DFT results

At the MS0 level, Tl_Al in Y-Rh-Al compound Y₄RhAl in #216 (site fraction 1/4) (remark: doubtful: it includes the strain energy of another functional's geometry) shows an energy of substitution of -0.37 eV.
At the DFT (PBEsol) level, As_Te (site 3 of 5) in triclinic IrTe₂ (site fraction 1/30) shows an energy of substitution of 0.31 eV.
At the r2SCAN meta-GGA level, Pt_Au in Ti-Ni-Au compound Ti₃Ni₂Au₃ in #189 (site fraction 1/9) shows an energy of substitution of -0.94 eV.
According to MACE-MPA-0 (machine-learned potential), Cd_Zr in orthorhombic CaZrO₃ (site fraction 1/8) has an energy of substitution of 9.07 eV.
According to mBEEF, Hg_Ga in Sc-Ni-Ga-Al compound Sc₃NiGa₂Al₃ in #157 (site fraction 1/6) (remark: doubtful: it includes the strain energy of another functional's geometry) has an energy of substitution of 0.47 eV.
According to DFT (PBEsol), Mn_Ni in Ni-Ag-Sn compound Ni₂AgSn₄ in #166 (site fraction 1/8) has an energy of substitution of 1.16 eV.
According to AM05, Co substituting for Si in ZrNi2Si2 in I4/mmm (1 in 10) (remark: doubtful: it includes the strain energy of another functional's geometry) has an energy of substitution of 2.32 eV.
According to DFT (PBEsol), Cd_Mg in Ba-Mg-Pd-Zn compound BaMgPdZn in #160 (site fraction 1/8) has an energy of substitution of 0.02 eV.
According to DFT (PBEsol), P_As in Zr₃Ti₃SiAs₂ in #157 (site fraction 1/6) has an energy of substitution of -0.50 eV.
According to PET-OMat-S (machine-learned potential), Ga_Pt in Pt-Ag compound PtAg₃ in #187 (site fraction 1/9) has an energy of substitution of -0.43 eV.
At the HSE06 hybrid DFT level, Ag_Cu in Sc-Pt-Cu-Al compound Sc₄PtCu₂Al in #166 (site fraction 1/8) shows an energy of substitution of 0.05 eV.
At the r2SCAN meta-GGA level, Y_Ba in Ba₄BiSe₂ (barium bismuth selenide) in #141 (site fraction 1/16) shows an energy of substitution of 1.25 eV.
At the DFT (PBEsol) level, Hf_Ni in B2 NiMn (site fraction 1/16) shows an energy of substitution of 0.45 eV.
According to rVV10, Mn_Ni in FeNiSe₄ (iron nickel selenide) in #12 (site fraction 1/6) has an energy of substitution of -0.43 eV.
According to PET-OMat-S (machine-learned potential), Se_P in K₂AuP (potassium gold phosphide) in #63 (site fraction 1/8) has an energy of substitution of -0.56 eV.
At the DFT (PBEsol) level, Au_Rh in La-Rh-Ni compound La₂Rh₃Ni in #166 (site fraction 1/12) shows an energy of substitution of 0.00 eV.
According to DFT (PBEsol), Li substituting for Cu in BaCu2Si in R-3m (1 in 16) has an energy of substitution of 0.03 eV.
According to r2SCAN meta-GGA, Re_Ni in Ni-In compound Ni₂In₃ in #164 (site fraction 1/12) (remark: doubtful) has an energy of substitution of 2.19 eV.
According to r2SCAN+D3(BJ), Ta substituting for Zn in chalcopyrite ZnSnP2 in I-42d (1 in 8) has an energy of substitution of 2.02 eV.
At the PET-OMat-S (machine-learned potential) level, Pt substituting for Pd (next to 8 Mg, 1 Ni and 5 Pd) in Mg5Pd4Ni in P4/mmm (1 in 16) shows an energy of substitution of -0.28 eV.
According to HSE06 hybrid DFT, N_C in Ti₃AuC (titanium gold carbide) in #63 (site fraction 1/6) has an energy of substitution of -1.82 eV.
At the DFT (PBEsol) level, Ta_Zr in L12 ZrAl₃ in #221 (site fraction 1/8) (remark: doubtful) shows an energy of substitution of 1.37 eV.
According to DFT (PBEsol), Sb_Si (next to 5 Si, 4 V and 1 W) in VW₂MoSi₈ (vanadium tungsten molybdenum silicide) in #123 (site fraction 1/32) has an energy of substitution of 1.78 eV.
According to SOGGA, Sb_Bi (site 2 of 3) in Bi₂Te (bismuth telluride) in #164 (site fraction 1/24) (remark: doubtful: it includes the strain energy of another functional's geometry) has an energy of substitution of 0.27 eV.